DFT results

When the reaction [C6H6N]* + Hf(OiPr)4 → OiPr* + [C6H6N]Hf(OiPr)3 (Hf(OiPr)4 = tetraisopropoxohafnium) at a full inhibitor layer of aniline (bound by aniline + OH* → C6H6N* + H2O; 4.2 per nm²) on amorphous HfO2 with 6.7 OH/nm² (1.19 nm² supercell) is calculated with HSE06-D3(BJ)//r²SCAN+rVV10 (remark: not checked against measurements; from a constrained structure, not a true saddle; one patch of a glass that a learned potential made), the transition-state energy relative to the separated reactants is 0.82 eV.